Simulation summary

formula & symmetry & system & measured & theory & remark & electron affinity (EA) [eV] \\
\hline
InGa3N4 & Cm & (11-1) surface, ending in Ga2N2 over InGaN2, from the bulk band edges & - & HSE06 hybrid DFT & - & 4.21 \\
triclinic Na1 P15 & P$\bar{1}$ & (1$\bar{1}$0) face, outermost layer half a plane of Na, subsurface P, from the bulk band edges & - & r2SCAN+rVV10 & - & 3.43 \\
chalcopyrite ZnSiAs$_{2}$ & I$\bar{4}$2d & (101) face, outermost layer half a plane of As, subsurface Zn, from the bulk band edges & - & r2SCAN meta-GGA & - & 3.41 \\
monoclinic As1 P3 Si2 Zn2 & C2 & (11$\bar{1}$) face, outermost layer ZnP, subsurface SiP, from the bulk band edges & - & HSE06 hybrid DFT & - & 3.83 \\
monoclinic Al2 As4 Ba2 Mg1 & C2/m & (20$\bar{1}$) face, outermost layer half a plane of Mg, subsurface As, from the bulk band edges & - & HSE06 hybrid DFT & - & 2.74 \\
tetragonal Dy1 P1 S4 & I4$_{1}$/acd & (112) face, outermost layer S, subsurface half a plane of S and S, from the bulk band edges & - & r2SCAN meta-GGA & 4f levels left out & 4.28 \\
Rb2LiNbS4 & P-1 & (001) surface, ending in Rb over S, from the bulk band edges & - & r2SCAN+rVV10 & - & 2.03 \\
orthorhombic As4 Ba2 Sr1 & Fdd2 & (010) face, outermost layer BaAs, subsurface SrAs$_{2}$, from the bulk band edges & - & HSE06 hybrid DFT & - & 2.43 \\
zinc blende GaSb & - & (110) face, outermost layer GaSb, subsurface GaSb, from the bulk band edges & electron affinity = 4.06 eV (single crystal, (110) face, photoelectric threshold minus gap) & HSE06 hybrid DFT & - & 3.91 \\
orthorhombic BaSiO$_{3}$ & - & (001) face, outermost layer O, subsurface Ba, from the bulk band edges & - & HSE06 hybrid DFT & - & -0.10 \\
rhombohedral Ba4 O6 Zr1 & R$\bar{3}$c & (01$\bar{1}$2) face, outermost layer O, subsurface Ba, from the bulk band edges & - & r2SCAN meta-GGA & - & 1.02 \\
orthorhombic Ag1 Ba1 La1 S3 & Cmcm & (130) face, outermost layer Ag, subsurface BaS, from the bulk band edges & - & HSE06 hybrid DFT & - & 2.24 \\
tetragonal Ba1 O3 Zr1 & I4/mcm & (001) face, outermost layer BaO, subsurface ZrO$_{2}$, from the bulk band edges & - & HSE06 hybrid DFT & - & -0.08 \\
cubic ordered Cd$_{0.75}$Zn$_{0.25}$Te & P$\bar{4}$3m & (110) face, outermost layer Te, subsurface 2 Cd, from the bulk band edges & - & HSE06 hybrid DFT & - & 3.99 \\
monoclinic Cs6 Ga1 Sb3 & P2$_{1}$/m & (10$\bar{1}$) face, outermost layer Cs, subsurface Cs and Ga, from the bulk band edges & - & HSE06 hybrid DFT & - & 1.27 \\
Cd2GeAs4 & Pnma & (101) surface, ending in 2 Cd over As, from the bulk band edges & - & HSE06 hybrid DFT & - & 3.91 \\
hexagonal Ni1 O3 Sr1 & P6$_{3}$mc & (11$\bar{2}$0) face, outermost layer O, subsurface SrNiO, from the bulk band edges & - & HSE06 hybrid DFT & - & 4.28 \\
tialite (Al$_{2}$TiO$_{5}$) & - & (010) face, outermost layer 2 O, subsurface 2 Al, from the bulk band edges & - & r2SCAN meta-GGA & - & 4.84 \\
tetragonal O8 Pb1 Zr3 & I$\bar{4}$2m & (114) face, outermost layer O (out of 3 O), subsurface O, half a plane of O and 2 Zr, from the bulk band edges & - & HSE06 hybrid DFT & - & 4.92 \\
orthorhombic In4 Te3 & Pnnm & (010) face, outermost layer Te, subsurface In, In and Te, from the bulk band edges & - & r2SCAN+rVV10 & - & 4.16 \\
ErSF & P4/nmm & (100) surface, ending in ErSF over ErSF, from the bulk band edges & - & r2SCAN meta-GGA & 4f levels left out & 4.05 \\
thortveitite-type Mn$_{2}$V$_{2}$O$_{7}$ & - & (111) face, outermost layer O, subsurface O, from the bulk band edges & Mn2V2O7 (phase not stated): electron affinity = 3.9 eV (intrinsically n-doped film, UPS and optical gap) & r2SCAN+U & - & 5.39 \\
Ca2RuO4 & Pbca & (001) surface, ending in O over Ca, from the bulk band edges & - & r2SCAN meta-GGA & - & 2.09 \\
monoclinic S2 Si1 & P2$_{1}$/c & (001) face, outermost layer 2 S, subsurface S, from the bulk band edges & - & HSE06 hybrid DFT & - & 2.98 \\